Relaxed structures from a DFT study of Pt on Si's site near the interface of pseudomorphic Si0.75Ge0.25 on Si(001)

They can include metastable forms and reference structures, such as a clean host or a free molecule. Learned potentials proposed many of the starting structures, and made any amorphous part.

A periodic cell (Ge30PtSi209, charge +2), relaxed in HSE06:
240
Lattice="12.174 0 0 0 12.174 0 0 0 32.9198" pbc="T T T"
Si 7.915 0.599 0.683
Si 11.564 1.855 0.688
Si 3.038 3.03 0.708
Si 6.68 4.288 0.685
Ge 10.344 5.474 0.712
Si 1.83 6.683 0.705
Si 5.47 7.927 0.703
Ge 9.121 9.135 0.71
Ge 0.631 10.306 0.686
Si 4.271 11.565 0.713
Si 6.108 6.11 2.05
Ge 0.014 0.024 2.082
Si 3.659 1.214 2.077
Ge 7.31 2.443 2.078
Si 10.969 3.63 2.103
Si 2.405 4.848 2.056
Si 9.753 7.31 2.117
Si 1.232 8.477 2.105
Si 4.857 9.738 2.084
Si 8.47 10.979 2.083
Ge 4.249 5.496 3.432
Si 7.914 6.71 3.432
Si 1.864 0.609 3.464
Si 5.47 1.795 3.457
Si 9.165 3.025 3.475
Si 0.602 4.275 3.456
Si 11.583 7.894 3.474
Si 3.041 9.135 3.462
Si 6.671 10.353 3.458
Ge 10.306 11.569 3.492
Si 6.089 0.003 4.836
Ge 8.534 4.878 4.848
Si 3.61 7.318 4.835
Si 7.297 8.516 4.784
Si 10.975 9.71 4.825
Si 2.468 10.974 4.82
Si 9.72 1.241 4.896
Ge 1.208 2.434 4.866
Ge 4.868 3.625 4.872
Si 0.005 6.076 4.853
Si 7.886 0.637 6.224
Si 10.384 5.462 6.25
Si 1.822 6.682 6.219
Ge 5.481 7.881 6.197
Ge 9.138 9.076 6.201
Ge 0.621 10.372 6.221
Si 4.262 11.618 6.194
Si 11.534 1.824 6.272
Si 3.029 3.047 6.28
Si 6.71 4.249 6.257
Si 12.172 0.031 7.647
Si 3.656 1.224 7.616
Si 7.306 2.439 7.617
Si 10.955 3.651 7.639
Si 2.428 4.877 7.615
Si 6.081 6.049 7.616
Si 9.726 7.242 7.618
Si 1.206 8.497 7.575
Ge 4.884 9.786 7.59
Ge 8.542 10.969 7.616
Si 1.841 0.629 8.991
Si 5.481 1.849 8.97
Si 9.124 3.026 8.999
Si 0.617 4.266 8.997
Si 4.261 5.442 8.976
Si 7.901 6.643 8.972
Ge 11.559 7.918 9.005
Ge 3.002 9.153 8.986
Si 6.703 10.354 9.003
Si 10.377 11.574 9.027
Ge 6.122 0.031 10.377
Si 9.734 1.213 10.368
Si 1.247 2.456 10.355
Si 4.87 3.644 10.366
Si 8.49 4.848 10.353
Si 0.024 6.066 10.382
Ge 3.655 7.269 10.386
Ge 7.323 8.494 10.377
Si 10.949 9.759 10.413
Si 2.37 10.984 10.376
Ge 11.6 1.79 11.748
Ge 10.321 5.511 11.741
Si 7.957 0.629 11.788
Si 3.069 3.037 11.752
Si 6.677 4.241 11.753
Si 1.822 6.687 11.792
Si 5.467 7.883 11.796
Si 9.13 9.164 11.786
Si 0.602 10.339 11.771
Ge 4.222 11.58 11.753
Si 7.346 2.462 13.128
Si 2.452 4.852 13.129
Si 6.094 6.067 13.148
Si 9.679 7.336 13.135
Si 1.221 8.518 13.128
Si 3.608 1.234 13.153
Ge 10.976 3.661 13.166
Ge 4.881 9.724 13.188
Si 8.531 10.978 13.158
Si 0.01 12.127 13.167
Si 1.832 0.551 14.518
Ge 5.48 1.852 14.505
Si 9.113 3.082 14.549
Pt 4.26 5.479 14.529
Ge 11.536 7.941 14.521
Si 3.021 9.084 14.535
Si 10.354 11.557 14.524
Si 0.675 4.254 14.553
Si 7.887 6.711 14.558
Si 6.729 10.381 14.55
Ge 9.721 1.222 15.915
Ge 1.231 2.392 15.926
Si 4.869 3.694 15.943
Si 8.52 4.894 15.912
Ge 0.013 6.073 15.934
Si 3.671 7.292 15.935
Si 7.313 8.55 15.911
Si 10.941 9.774 15.929
Si 2.435 10.923 15.916
Si 6.084 12.171 15.94
Si 7.882 0.604 17.311
Si 11.553 1.825 17.327
Si 3.054 3.063 17.31
Si 6.71 4.306 17.29
Si 10.326 5.467 17.31
Si 1.859 6.677 17.317
Si 5.511 7.915 17.281
Si 9.133 9.137 17.289
Si 0.605 10.352 17.28
Si 4.252 11.556 17.271
Si 3.672 1.21 18.65
Si 7.291 2.441 18.65
Si 1.229 8.538 18.649
Si 4.861 9.744 18.648
Si 10.95 3.654 18.668
Si 2.446 4.868 18.686
Si 6.09 6.103 18.668
Si 9.739 7.31 18.65
Si 8.515 10.953 18.658
Si 0.001 12.169 18.66
Si 1.828 0.618 20.007
Si 5.479 1.832 20.019
Si 9.122 3.049 20.017
Si 0.603 4.264 20.026
Si 4.271 5.484 20.032
Si 7.922 6.705 20.024
Si 11.572 7.908 20.004
Si 3.047 9.133 20.015
Si 6.695 10.341 20.013
Si 10.346 11.562 20.014
Si 9.733 1.215 21.371
Si 1.218 2.436 21.377
Si 4.872 3.654 21.385
Si 8.52 4.872 21.379
Si 0.001 6.094 21.379
Si 3.654 7.311 21.383
Si 7.303 8.525 21.382
Si 10.96 9.738 21.369
Si 2.441 10.966 21.371
Si 6.087 12.172 21.372
Si 7.914 0.604 22.733
Si 11.562 1.828 22.731
Si 3.042 3.047 22.737
Si 6.698 4.261 22.741
Si 10.349 5.48 22.736
Si 1.827 6.701 22.738
Si 5.48 7.915 22.741
Si 9.136 9.13 22.735
Si 0.611 10.352 22.728
Si 4.263 11.569 22.734
Si 12.172 0.002 24.091
Si 3.651 1.221 24.094
Si 7.305 2.431 24.094
Si 10.957 3.653 24.093
Si 2.433 4.873 24.096
Si 6.088 6.088 24.098
Si 9.74 7.305 24.095
Si 1.219 8.529 24.094
Si 4.871 9.743 24.095
Si 8.525 10.956 24.096
Si 1.824 0.612 25.451
Si 5.479 1.825 25.452
Si 9.131 3.04 25.452
Si 0.608 4.263 25.454
Si 4.261 5.479 25.453
Si 7.915 6.695 25.455
Si 11.566 7.917 25.453
Si 3.045 9.136 25.452
Si 6.697 10.348 25.454
Si 10.35 11.567 25.455
Si 6.086 0 26.812
Si 9.74 1.219 26.817
Si 1.218 2.438 26.813
Si 4.87 3.652 26.81
Si 8.52 4.865 26.812
Si -0.001 6.09 26.813
Si 3.652 7.307 26.808
Si 7.307 8.521 26.812
Si 10.957 9.741 26.814
Si 2.435 10.961 26.811
Si 7.91 0.609 28.172
Si 11.568 1.83 28.175
Si 3.046 3.045 28.171
Si 6.693 4.257 28.172
Si 10.346 5.474 28.17
Si 1.828 6.699 28.169
Si 5.479 7.91 28.165
Si 9.131 9.133 28.172
Si 0.612 10.35 28.17
Si 4.259 11.568 28.173
Si 0.006 0.002 29.529
Si 3.653 1.222 29.534
Si 7.299 2.432 29.534
Si 10.957 3.654 29.538
Si 2.437 4.874 29.527
Si 6.079 6.084 29.527
Si 9.733 7.301 29.525
Si 1.222 8.525 29.529
Si 4.872 9.735 29.522
Si 8.521 10.96 29.532
Si 1.829 0.609 30.893
Si 5.475 1.827 30.901
Si 9.125 3.039 30.891
Si 0.617 4.265 30.89
Si 4.256 5.48 30.897
Si 7.902 6.696 30.881
Si 11.564 7.907 30.875
Si 3.055 9.125 30.887
Si 6.691 10.35 30.887
Si 10.352 11.574 30.884
Si 8.494 4.867 32.235
Si 0.02 6.097 32.243
Si 7.274 8.515 32.239
Si 10.953 9.735 32.216
Si 2.476 10.96 32.237
Si 9.743 1.218 32.256
Si 1.22 2.438 32.252
Si 4.856 3.654 32.262
Si 3.65 7.304 32.264
Si 6.086 12.171 32.256

A periodic cell (Ge60PtSi419, charge +2), relaxed in HSE06:
480
Lattice="12.174 12.174 0 -12.174 12.174 0 0 0 32.9198" pbc="T T T"
Si -0.611 1.855 0.689
Ge -1.831 5.474 0.712
Si 1.829 6.683 0.705
Si -6.705 7.926 0.704
Si 5.469 7.927 0.703
Ge -3.054 9.135 0.711
Ge 9.121 9.136 0.711
Ge 0.63 10.308 0.687
Si -7.904 11.564 0.713
Si 4.27 11.566 0.713
Si -4.26 12.773 0.683
Si 7.915 12.774 0.684
Si -0.61 14.03 0.689
Si -9.137 15.204 0.708
Si 3.037 15.206 0.709
Si -5.495 16.462 0.685
Si 6.679 16.463 0.687
Ge -1.83 17.649 0.712
Si 1.83 18.857 0.707
Ge 0.63 22.481 0.688
Si 6.107 6.111 2.05
Ge 0.013 0.025 2.084
Si -1.206 3.631 2.104
Si 2.405 4.849 2.056
Si -6.067 6.11 2.052
Si -2.423 7.309 2.118
Si 1.231 8.478 2.105
Si -7.317 9.738 2.086
Si 4.857 9.74 2.084
Si -3.704 10.979 2.085
Si 8.47 10.98 2.085
Ge 0.013 12.2 2.084
Si -8.515 13.388 2.077
Si 3.659 13.39 2.079
Ge -4.864 14.618 2.079
Ge 7.31 14.618 2.081
Si -1.204 15.807 2.103
Si 2.405 17.023 2.059
Si -2.421 19.485 2.118
Si 1.231 20.651 2.107
Ge 4.249 5.497 3.433
Si -4.262 6.71 3.435
Ge 4.249 17.671 3.437
Si -4.262 18.885 3.433
Si -3.01 3.027 3.478
Si 0.602 4.275 3.457
Si -0.592 7.894 3.474
Si -9.134 9.135 3.465
Si 3.04 9.137 3.462
Si -5.504 10.352 3.46
Si 6.669 10.355 3.458
Ge -1.869 11.569 3.494
Ge 10.305 11.569 3.496
Si -10.309 12.783 3.465
Si 1.864 12.786 3.466
Si -6.705 13.968 3.457
Si 5.469 13.971 3.46
Si -3.01 15.202 3.474
Si 0.602 16.45 3.459
Si -0.591 20.068 3.478
Si 3.61 7.32 4.835
Si -4.878 8.515 4.789
Si 7.296 8.518 4.783
Si -1.2 9.709 4.825
Si -9.707 10.974 4.822
Si 2.468 10.975 4.821
Si -6.086 12.177 4.837
Si 6.09 12.178 4.838
Ge -3.64 17.053 4.849
Si 3.61 19.493 4.84
Si -1.199 21.884 4.829
Ge 1.208 2.434 4.866
Ge -3.641 4.879 4.854
Si 0.004 6.077 4.853
Si -2.454 13.419 4.894
Si 9.719 13.416 4.898
Ge 1.209 14.61 4.871
Ge -7.305 15.799 4.872
Ge 4.869 15.8 4.877
Si 0.005 18.252 4.857
Si 1.822 6.683 6.219
Ge -6.693 7.881 6.205
Ge 5.48 7.884 6.198
Ge -3.035 9.078 6.203
Ge 0.62 10.372 6.219
Si -7.913 11.615 6.198
Si 4.261 11.621 6.197
Si -4.287 12.814 6.22
Si 7.884 12.814 6.227
Si 1.822 18.855 6.226
Ge -3.04 21.251 6.202
Ge 0.622 22.544 6.226
Si -0.639 1.826 6.274
Si 3.029 3.048 6.281
Si -1.788 5.465 6.252
Si -0.643 14 6.274
Si 3.03 15.224 6.287
Si -5.466 16.424 6.258
Si 6.709 16.427 6.265
Si -1.792 17.636 6.253
Si -0.001 0.032 7.648
Si -1.217 3.651 7.639
Si 2.428 4.878 7.615
Si -2.45 7.243 7.622
Si 1.207 8.498 7.575
Ge -7.293 9.787 7.598
Ge 4.885 9.788 7.592
Ge -3.634 10.976 7.612
Ge 8.542 10.971 7.617
Si 0 12.204 7.644
Si -8.52 13.398 7.616
Si 3.658 13.4 7.621
Si -4.869 14.613 7.616
Si 7.305 14.614 7.622
Si -1.217 15.827 7.643
Si 2.429 17.052 7.626
Si -6.094 18.224 7.616
Si 6.08 18.225 7.627
Si -2.45 19.42 7.618
Si 1.208 20.672 7.582
Si 0.619 4.269 8.999
Si 4.261 5.443 8.977
Si -4.268 6.648 8.977
Ge -0.613 7.921 9.006
Ge 3.003 9.155 8.989
Si -5.463 10.354 9
Si 6.703 10.357 9.007
Si -1.797 11.575 9.023
Si 10.377 11.575 9.03
Si -10.334 12.804 8.995
Si 1.835 12.806 8.989
Si -6.696 14.022 8.972
Si 5.478 14.033 8.981
Si -3.053 15.197 8.999
Si 9.128 15.206 8.999
Si 0.614 16.438 9.003
Si 4.262 17.617 8.992
Si -4.276 18.816 8.972
Ge -0.62 20.087 9.005
Ge 3.005 21.316 9.001
Si 1.245 2.459 10.359
Si -3.69 4.843 10.355
Si 0.024 6.068 10.386
Ge 3.658 7.27 10.388
Ge -4.861 8.503 10.378
Ge 7.325 8.495 10.378
Si -1.223 9.764 10.414
Si -9.804 10.984 10.375
Si 2.376 10.988 10.374
Ge -6.058 12.202 10.376
Ge 6.123 12.207 10.379
Si -2.44 13.385 10.369
Si 9.731 13.389 10.368
Si 1.258 14.627 10.36
Si -7.308 15.818 10.367
Si 4.869 15.82 10.385
Si -3.683 17.023 10.353
Si 0.029 18.248 10.385
Ge 3.657 19.441 10.411
Si -1.223 21.933 10.412
Ge -1.855 5.517 11.739
Ge -0.579 13.968 11.745
Si -5.497 16.409 11.749
Ge -1.854 17.677 11.738
Ge -0.578 1.792 11.75
Si 1.823 6.695 11.793
Si -6.676 7.87 11.797
Si 5.47 7.884 11.799
Si -3.04 9.165 11.78
Si 9.133 9.163 11.787
Si 0.606 10.348 11.768
Ge -7.954 11.569 11.758
Ge 4.22 11.59 11.758
Si -4.221 12.797 11.784
Si 7.957 12.808 11.793
Si -9.108 15.217 11.76
Si 3.047 15.231 11.761
Si 6.69 16.434 11.757
Si 1.807 18.842 11.798
Si 0.603 22.51 11.774
Si 2.444 4.862 13.141
Si -2.485 7.344 13.143
Si 1.228 8.529 13.128
Si -4.84 14.627 13.128
Si 7.333 14.636 13.128
Si -6.067 18.237 13.146
Si -2.484 19.507 13.133
Si 1.231 20.691 13.125
Ge -1.21 3.664 13.166
Ge -7.302 9.708 13.187
Ge 4.887 9.729 13.186
Si -3.646 10.973 13.157
Si 8.532 10.977 13.157
Si 0.012 12.133 13.167
Si -8.575 13.404 13.15
Si 3.617 13.42 13.152
Ge -1.211 15.829 13.179
Si 2.451 17.036 13.153
Si 6.094 18.237 13.163
Si 0.007 24.301 13.166
Pt 4.269 5.479 14.527
Si -4.275 6.713 14.531
Ge -0.629 7.952 14.513
Si 3.026 9.093 14.531
Si -5.45 10.371 14.547
Si -1.821 11.557 14.519
Si 10.352 11.556 14.525
Si -10.352 12.736 14.523
Si 1.836 12.735 14.516
Ge -6.703 14.015 14.5
Ge 5.485 14.011 14.531
Si -3.075 15.245 14.541
Si 0.655 16.423 14.526
Si 4.264 17.652 14.531
Ge -0.628 20.112 14.522
Si -3.073 3.084 14.551
Si 0.661 4.262 14.556
Si 6.737 10.368 14.556
Si -4.275 18.876 14.557
Si 3.01 21.272 14.558
Ge 1.223 2.401 15.923
Si -3.667 4.899 15.912
Ge 0.004 6.082 15.934
Si 3.659 7.293 15.927
Si -4.868 8.536 15.909
Si 7.317 8.537 15.907
Si -1.234 9.777 15.929
Si -9.748 10.934 15.905
Si 2.437 10.932 15.915
Si -6.096 12.161 15.938
Si 6.088 12.159 15.928
Ge -2.454 13.393 15.914
Ge 9.715 13.397 15.914
Ge 1.237 14.58 15.925
Si -7.305 15.86 15.938
Si 4.874 15.859 15.926
Si -3.651 17.057 15.91
Ge 0.024 18.238 15.934
Si 3.656 19.466 15.91
Si -1.231 21.944 15.928
Si -0.627 1.827 17.326
Si 3.05 3.066 17.307
Si -1.859 5.467 17.305
Si 1.852 6.679 17.315
Si -6.694 7.922 17.267
Si 5.507 7.907 17.273
Si -3.05 9.135 17.281
Si 9.134 9.132 17.288
Si 0.605 10.356 17.276
Si -7.93 11.555 17.272
Si 4.256 11.555 17.273
Si -4.295 12.774 17.306
Si 7.878 12.773 17.312
Si -0.614 13.999 17.318
Si 3.081 15.225 17.304
Si -5.465 16.476 17.285
Si 6.696 16.452 17.284
Si -1.843 17.639 17.303
Si 1.866 18.873 17.314
Si 0.604 22.528 17.282
Si -6.088 6.101 18.644
Si -2.439 7.312 18.647
Si 1.227 8.541 18.646
Si -7.308 9.736 18.642
Si 4.858 9.74 18.642
Si -8.505 13.383 18.645
Si 3.663 13.386 18.648
Si -4.886 14.609 18.647
Si 7.297 14.62 18.648
Si -2.435 19.478 18.648
Si 1.221 20.703 18.647
Si -1.228 3.657 18.667
Si 2.444 4.87 18.683
Si 6.087 6.099 18.663
Si -3.663 10.949 18.656
Si 8.514 10.95 18.656
Si 0.001 12.171 18.659
Si 12.171 12.169 18.658
Si -1.225 15.824 18.665
Si 2.446 17.04 18.665
Si 0.6 4.264 20.023
Si 4.269 5.483 20.03
Si -4.265 6.703 20.01
Si -0.606 7.908 20.001
Si -9.131 9.137 20.01
Si 3.046 9.132 20.014
Si -5.488 10.345 20.011
Si 6.693 10.336 20.01
Si -1.831 11.561 20.009
Si 10.343 11.56 20.015
Si -10.35 12.793 20.005
Si 1.831 12.785 20.007
Si -6.698 14.005 20.017
Si 5.48 13.999 20.014
Si -3.054 15.221 20.012
Si 9.12 15.215 20.019
Si 0.61 16.438 20.014
Si 4.269 17.657 20.017
Si -4.254 18.877 20.019
Si -0.605 20.087 20.006
Si 1.216 2.437 21.374
Si -3.657 4.874 21.37
Si -0.001 6.094 21.375
Si 3.651 7.31 21.381
Si -4.874 8.523 21.374
Si 7.301 8.522 21.379
Si -1.216 9.737 21.366
Si -9.734 10.964 21.367
Si 2.437 10.963 21.372
Si -6.086 12.172 21.372
Si 6.085 12.171 21.368
Si -2.443 13.387 21.368
Si 9.735 13.388 21.372
Si 1.217 14.609 21.369
Si -7.304 15.827 21.383
Si 4.87 15.827 21.373
Si -3.656 17.044 21.375
Si 0.001 18.264 21.371
Si 3.652 19.483 21.371
Si -1.218 21.909 21.37
Si -0.613 1.825 22.731
Si 3.04 3.047 22.736
Si -1.83 5.48 22.73
Si 1.823 6.7 22.737
Si -6.698 7.915 22.733
Si 5.478 7.914 22.739
Si -3.043 9.128 22.729
Si 9.131 9.13 22.734
Si 0.608 10.349 22.728
Si -7.914 11.571 22.732
Si 4.262 11.567 22.732
Si -4.262 12.78 22.733
Si 7.912 12.776 22.732
Si -0.612 14.002 22.725
Si 3.042 15.221 22.73
Si -5.477 16.435 22.739
Si 6.695 16.434 22.733
Si -1.825 17.653 22.73
Si 1.826 18.874 22.73
Si 0.609 22.527 22.726
Si -0.002 0.001 24.09
Si -1.219 3.654 24.09
Si 2.432 4.873 24.094
Si -6.089 6.087 24.091
Si 6.086 6.087 24.096
Si -2.436 7.304 24.091
Si 1.215 8.526 24.093
Si -7.305 9.742 24.09
Si 4.869 9.742 24.094
Si -3.65 10.955 24.092
Si 8.522 10.955 24.095
Si -0.004 12.176 24.087
Si -8.524 13.395 24.093
Si 3.65 13.395 24.089
Si -4.869 14.606 24.093
Si 7.303 14.606 24.089
Si -1.218 15.826 24.089
Si 2.433 17.046 24.089
Si -2.436 19.477 24.091
Si 1.217 20.701 24.088
Si -9.131 9.135 25.448
Si -5.479 10.347 25.45
Si 1.823 12.786 25.447
Si 5.477 13.999 25.448
Si 9.129 15.214 25.449
Si 0.608 16.437 25.449
Si 4.259 17.652 25.448
Si -0.609 20.089 25.449
Si 0.605 4.263 25.452
Si 4.259 5.479 25.452
Si -4.262 6.694 25.45
Si -0.612 7.915 25.452
Si 3.042 9.135 25.451
Si 6.695 10.347 25.453
Si -1.826 11.567 25.452
Si 10.348 11.567 25.454
Si -10.35 12.786 25.451
Si -6.697 14 25.451
Si -3.043 15.216 25.451
Si -4.26 18.868 25.453
Si 1.216 2.438 26.811
Si -3.656 4.865 26.809
Si -0.003 6.089 26.812
Si 3.65 7.307 26.807
Si -4.869 8.521 26.809
Si 7.306 8.521 26.81
Si -1.218 9.741 26.812
Si -9.74 10.96 26.808
Si 2.433 10.962 26.808
Si -6.089 12.173 26.81
Si 6.084 12.174 26.81
Si -2.434 13.392 26.814
Si 9.739 13.393 26.814
Si 1.217 14.612 26.809
Si -7.305 15.825 26.809
Si 4.868 15.826 26.806
Si -3.655 17.04 26.811
Si -0.002 18.263 26.81
Si 3.65 19.48 26.804
Si -1.217 21.914 26.811
Si -0.608 1.83 28.174
Si 3.044 3.045 28.17
Si -1.831 5.474 28.169
Si 1.826 6.699 28.168
Si -6.697 7.91 28.163
Si 5.478 7.91 28.164
Si -3.045 9.133 28.171
Si 9.13 9.133 28.171
Si 0.61 10.35 28.168
Si -7.915 11.567 28.171
Si 4.258 11.568 28.171
Si -4.265 12.783 28.17
Si 7.908 12.783 28.17
Si -0.607 14.004 28.173
Si 3.045 15.22 28.168
Si -5.482 16.432 28.171
Si 6.691 16.431 28.17
Si -1.829 17.649 28.169
Si 1.827 18.873 28.167
Si 0.611 22.523 28.168
Si -1.219 3.654 29.537
Si 2.436 4.874 29.527
Si 6.078 6.084 29.527
Si -2.442 7.301 29.524
Si 1.22 8.526 29.528
Si -7.302 9.735 29.521
Si 4.871 9.736 29.521
Si -3.654 10.96 29.531
Si 8.52 10.96 29.531
Si -12.169 12.176 29.527
Si 0.005 12.176 29.527
Si -8.522 13.395 29.532
Si 3.652 13.396 29.532
Si -4.876 14.605 29.533
Si 7.298 14.606 29.532
Si -1.217 15.828 29.537
Si 2.437 17.048 29.526
Si 6.078 18.258 29.526
Si -2.441 19.475 29.524
Si 1.221 20.699 29.527
Si 0.616 4.265 30.89
Si 4.255 5.48 30.897
Si -4.273 6.696 30.881
Si -0.611 7.907 30.875
Si -9.12 9.125 30.887
Si 3.054 9.126 30.887
Si -5.484 10.349 30.886
Si 6.69 10.35 30.886
Si -1.823 11.574 30.883
Si 10.351 11.574 30.884
Si -10.346 12.783 30.892
Si 1.828 12.784 30.892
Si -6.7 14.001 30.9
Si 5.473 14.002 30.901
Si -3.05 15.214 30.89
Si 9.123 15.213 30.891
Si 0.617 16.439 30.889
Si 4.255 17.654 30.897
Si -4.272 18.871 30.881
Si -0.61 20.082 30.875
Si -3.681 4.867 32.235
Si 0.019 6.097 32.243
Si -4.901 8.515 32.239
Si 7.274 8.516 32.238
Si -1.222 9.735 32.216
Si -9.699 10.96 32.237
Si 2.475 10.961 32.237
Si -3.68 17.041 32.234
Si 0.02 18.272 32.242
Si -1.221 21.909 32.216
Si 1.22 2.437 32.252
Si 3.649 7.304 32.264
Si -6.088 12.17 32.256
Si 6.085 12.172 32.256
Si -2.431 13.393 32.256
Si 9.742 13.393 32.256
Si 1.22 14.612 32.252
Si -7.318 15.828 32.261
Si 4.856 15.828 32.262
Si 3.649 19.478 32.265
